First-principles data

yttrium gallium oxide (YGaO3) [#99] by MS2 → mean electron mass 0.32 m_e
C7H11NO4 [#4], external pressure of 2 GPa by r²SCAN+rVV10 (remark: doubtful) → mean electron mass 3.80 m_e
PbSrCu2Lu2S6 [#38], +0.75% [100] uniaxial strain by HISS (remark: doubtful) → mean electron mass 0.59 m_e
BaGe3Te4 [#6], +0.75% biaxial strain parallel to (100) by r²SCAN → mean electron mass 0.33 m_e